DFT results

formula & symmetry & system & theory & remark & result \\
\hline
LaPd2Sn2 & C2/m & (010)-oriented surface, d_slab = 13.6 Å & r²SCAN+SOC & - & density of electronic states g(E) within roughly 0.2 eV on either side of the Fermi level 0.529 states/eV per atom \\
MgCdSn2O6 & R3 & - & HSE06 hybrid DFT & - & electron effective mass m* 0.27 m_0 \\
CoNbRu5Ta & P4/mmm & Co-site Ni (NiCo), substituted fraction x = 1/4 & PET-OMat-S (machine-learned potential) & - & substitutional energy -0.29 eV \\
Cu5Mg4Zn & P4/mmm & (110)-oriented surface, d_slab = 6.5 Å & HSE06 hybrid DFT & - & workfunction 4.02 eV \\
K6CuSi2O8 & P-1 & - & ωB97X & - & calculated maximum bandgap in the neighbourhood of the Fermi energy 8.627 eV; calculated gap between the highest occupied and lowest unoccupied levels 8.627 eV; maximum spin magnetic moment on a single atom 0.659 μB \\
wurtz-stannite Ag2CdS4Si & - & S-site As (AsS) (site 1 of 3), substituted fraction x = 1/16 & TM & - & net spin magnetization integrated over the cell 0.999 μB; maximum spin magnetic moment on a single atom 0.258 μB \\
AlCu5Pt4 & P-1 & Cu-site Li (LiCu) (next to 2 Al, 6 Cu and 4 Pt), substituted fraction x = 1/15 & HISS & - & density of electronic states g(E) within roughly 0.4 eV on either side of the Fermi level 0.204 states/eV per atom \\
CrMoN4W2 & P-6m2 & - & SevenNet-0 (machine-learned potential) & - & softest optical mode frequency at q = 0 (negative if unstable) -44.06 cm⁻¹ \\
AgCaLaSe3 & Cmcm & neutral Ag antisite on the La site (AgLa), 36 atoms/cell & HSE06 hybrid DFT & doubtful: the cell's symmetry or starting geometry may have kept it from a lower structure & calculated maximum bandgap in the neighbourhood of the Fermi energy 1.305 eV; calculated gap between the highest occupied and lowest unoccupied levels 0.571 eV \\
Pu4Bi3Sb & Pm-3m & - & PET-OMat-S (machine-learned potential) & - & compression modulus 49 GPa \\
Ge5Si2C9 & Pm & - & GFN1-xTB (tight binding) & - & density of electronic states g(E) within roughly 0.4 eV on either side of the Fermi level 0.219 states/eV per atom; Voigt–Reuss–Hill shear modulus 52.06 GPa; VRH-averaged elastic modulus E 135.8 GPa; Poisson's ratio (Voigt–Reuss–Hill average) 0.304 \\
MgSe3Zn2 & I-4m2 & (100)-oriented surface, d_slab = 4.0 Å & PBEsol+D3 & - & E_vac − E_CBM 3.26 eV \\
SnGe11 & Pmm2 & - & GFN1-xTB (tight binding) & - & density of electronic states g(E) within roughly 0.4 eV on either side of the Fermi level 0.069 states/eV per atom \\
Al2Ga2La3 & Immm & - & HSE06 hybrid DFT & - & density of electronic states g(E) within roughly 0.4 eV on either side of the Fermi level 0.644 states/eV per atom; Voigt–Reuss–Hill shear modulus 35.55 GPa; VRH-averaged elastic modulus E 87.44 GPa; highest Gamma-point phonon wavenumber of the calculated cell 307.1 cm⁻¹; ΔE_mix vs. Immm La3Ga4 and Immm La3Al4 1.630 meV atom⁻¹; Poisson's ratio (Voigt–Reuss–Hill average) 0.230 \\
Rh4Sc3Zn & R-3m & (10-10)-oriented surface, d_slab = 6.4 Å & r²SCAN+SOC & - & workfunction 3.80 eV \\
Hf2Rh2Au & P4/mbm & (100) surface, 11.0 Å film & r2SCAN meta-GGA & - & calculated E_gap 0.00 eV \\